DFT results

TiN [Fm-3m], under a constant hydrostatic pressure of 4 GPa, in tension along [111], other stresses relaxed, stress and strain counted from the hydrostatic state by r2SCAN meta-GGA (remark: past the first instability in r2SCAN) → separation of the titanium–nitrogen neighbours most extended by the load at 17.5% applied tensile strain 2.195 Å, separation of the titanium–nitrogen neighbours most extended by the load at 20% applied tensile strain 2.212 Å, separation of the titanium–nitrogen neighbours most extended by the load at 22.5% applied tensile strain 2.229 Å, separation of the titanium–nitrogen neighbours most extended by the load at 25% applied tensile strain 2.247 Å, separation of the titanium–nitrogen neighbours most extended by the load at 27.5% applied tensile strain 2.266 Å, separation of the titanium–nitrogen neighbours most extended by the load at 30% applied tensile strain 2.286 Å